First-principles data

trigonal LiSi in P3m1, no. 156 / r2SCAN+D3(BJ) / density of states within about 0.2 eV of the Fermi level 0.080 states/eV per atom
tetragonal HfSc<sub>2</sub>Au in P4/mmm, no. 123 / MS-B86bl / volume 21.4 Å³ per atom
Ti3AuN in P6_3/mmc / SCAN+rVV10 / density of states within about 0.2 eV of the Fermi level 0.763 states/eV per atom
trigonal ordered LiBa<sub>0.5</sub>Ca<sub>0.5</sub>As in P-3m1, no. 164 / vdW-DF3-opt2 / shear modulus (Hill average) 33.10 GPa / Young's modulus (Hill average) 79.12 GPa / elastic constant C11 94.27 GPa / elastic constant C12 18.00 GPa / elastic constant C13 25.53 GPa